r2SCAN+U gives RhVO4 (space group No. 30) a shear modulus of 89 GPa and a Young's modulus of 234 GPa. r2SCAN+rVV10 gives (NO)(BF4) (space group No. 19) a bulk modulus of 25 GPa. HSE06 predicts that In2SeS2 (space group No. 166) has a least vertical distance from the electrons' band to the next, near its edge, in HSE06, up to 5 eV of 2.96 eV and a limited density-of-states mass of the electrons in HSE06 of 0.57 mₑ. r2SCAN+rVV10 gives the (10-10) surface of BaPdO3 (space group P63/mmc) an ionization potential of 4.2 eV. Boltzmann equation in r2SCAN, with Te's mass set to 55.5 gives stannite Cu2ZnSiTe4 (space group No. 121) (temperature: 300, mass of: Te, mass: 55.5) a mean lattice thermal conductivity at 300 K by the Boltzmann equation in r2SCAN, with one element's mass changed of 8.34 W/(m K), a lattice thermal conductivity in its best direction at 300 K by the Boltzmann equation in r2SCAN, with one element's mass changed of 8.77 W/(m K), a lattice thermal conductivity in its worst direction at 300 K by the Boltzmann equation in r2SCAN, with one element's mass changed of 7.48 W/(m K), a ratio of the best direction's lattice thermal conductivity to the worst's at 300 K by the Boltzmann equation in r2SCAN, with one element's mass changed of 1.17, a mean lattice thermal conductivity with one isotope of each element at 300 K by the Boltzmann equation in r2SCAN, with one element's mass changed of 8.44 W/(m K) and a mean width of the phonons, as a share of their frequency, at 300 K by the Boltzmann equation in r2SCAN, with one element's mass changed of 2.23 %. r²SCAN gives Ba3LaLu2ScO9 (space group No. 146) a density of 6.84 g/cm³ and an energy above competing phases of 20 meV/atom. r2SCAN's bands fitted to HSE06's (with spin-orbit coupling) predicts that half-Heusler TaFeSb (temperature: 900, bands: hse06, carriers: holes, doping: 19) has a band gap of the bands used, in HSE06 with spin-orbit coupling of 1.57 eV. r²SCAN gives TiNb2B (space group No. 63) a volume of 14 Å³/atom. r²SCAN predicts that imiterite Ag2HgS2 has a density of 7.69 g/cm³, an energy above competing phases of 12 meV/atom and a cohesive energy of 2.59 eV/atom. As measured, Ag2HgS2 (P21/c) has a density of 7.85 g/cm³ (imiterite). BSE on r2SCAN predicts that As4S4 (space group No. 14) has a linear dichroism of the S K edge of 0.58 Mb and a depth of the S K edge's first peak under the conduction band by the Bethe-Salpeter equation of 0.8 eV. r²SCAN gives Ti2GaB2 (space group No. 187) (spin-orbit: if heavy) a resistivity at 300 K of a square wire 8 nm wide in r2SCAN, with any correction for spin-orbit coupling of 25.2 μΩ cm. TASK predicts that HBO2 (space group No. 4) has a calculated excess of the least direct gap over the band gap in TASK of 0.02 eV. Boltzmann equation in r2SCAN predicts that Ge3N4 (space group No. 215) (temperature: 300) has a mean lattice thermal conductivity at 300 K by the Boltzmann equation in r2SCAN of 103.34 W/(m K), a lattice thermal conductivity in r2SCAN at 300 K in the worst direction of 103.3 W/(m K), a ratio of the best direction's lattice thermal conductivity to the worst's at 300 K by the Boltzmann equation in r2SCAN of 1.00, a mean width of the phonons, as a share of their frequency, at 300 K by the Boltzmann equation in r2SCAN of 0.31 % and a share of the lattice thermal conductivity that is tunnelling between modes at 300 K by the Boltzmann equation in r2SCAN of 0.91 %. HSE06 predicts that Al2Si2O7 (space group No. 43) has a calculated least direct gap of 7.01 eV. HSE06 gives Rb2ZnSiTe4 (space group No. 121) a volume of 35 Å³/atom. Boltzmann equation in PET-MAD, on a structure that the potential relaxed and DFT didn't predicts that LiZn2GaO4 (space group Pmn21) (temperature: 300) has a mean lattice thermal conductivity at 300 K by the Boltzmann equation in a learned potential of 19.70 W/(m K), a lattice thermal conductivity in its best direction at 300 K by the Boltzmann equation in a learned potential of 19.91 W/(m K), a lattice thermal conductivity in its worst direction at 300 K by the Boltzmann equation in a learned potential of 19.34 W/(m K), a ratio of the best direction's lattice thermal conductivity to the worst's at 300 K by the Boltzmann equation in a learned potential of 1.03, a mean lattice thermal conductivity with one isotope of each element at 300 K by the Boltzmann equation in a learned potential of 20.56 W/(m K) and a mean width of the phonons, as a share of their frequency, at 300 K by the Boltzmann equation in a learned potential of 1.02 %. r2SCAN+rVV10 predicts that W2B3 (space group No. 166) has an energy above competing phases of 91 meV/atom and a states at Fermi level of 0.33 per eV per atom. r²SCAN predicts that ScO2 (space group No. 71) has a density of 3.20 g/cm³ and a cohesive energy of 6.26 eV/atom. r2SCAN+U predicts that K5CaCu5O6 (space group No. 12) has a shear modulus of 20 GPa and a Young's modulus of 52 GPa. GGA-PBEsol predicts that Li5SnGe (space group No. 160) has a density of 3.34 g/cm³, an energy above competing phases of 11 meV/atom and a states at Fermi level of 0.16 per eV per atom. r²SCAN predicts that Lu5In5Te8Se2 (space group R-3m) has a magnetic moment of 0.0 μB/atom. r²SCAN predicts that ZnAl2GeN4 (space group Pmn21) has a calculated least direct gap of 3.54 eV. r²SCAN gives a (10-10) slab of TaC (space group No. 194) a work function of 3.9 eV. In experiments on TaC (Fm-3m), the work function is 3.8 eV. r²SCAN predicts that SrNi3Sb3 (space group No. 167) has a magnetic moment of 0.0 μB/atom. r²SCAN predicts that the (010) surface of Ta3W4B2 (space group Cmmm) has a surface energy of 3.5 J/m2. r²SCAN predicts that Tc7Ni (space group No. 59) (spin-restricted) has a volume of 14 Å³/atom. r2SCANh gives InSi2P (space group No. 31) a calculated band gap of 1.4 eV. r²SCAN gives MgRhB (space group No. 62) a calculated band gap of 0.0 eV. r2SCAN+rVV10 predicts that a (001) slab of Ga3Te2Se (space group No. 63) has an ionization potential of 5.3 eV. r²SCAN gives KSnBi (space group Imm2) a formation energy of -0.3 eV/atom. r2SCAN, for the best-conducting or the mean polarisation predicts that Ge4Mo3N9 (space group No. 194) has an energy of the lowest plasmon for the best-conducting or the mean polarisation of 0.69 eV. GGA-PBEsol predicts that Mo2Si (space group No. 180) has a volume of 14 Å³/atom.